Simulation summary

1. Be$_4$Mg$_2$P$_3$N(010) (space group Cm), slab thickness = 7.0 Å: PBEsol calculated energy band gap 1.39 eV
2. SrNi2Ge2 (space group I4/mmm), (101) surface, 11.5 Å film: PBE calculated energy band gap 0.00 eV; vs measured: bulk SrNi2Ge2 (ThCr2Si2 type, I4/mmm): band gap 0 eV (a metal, no gap)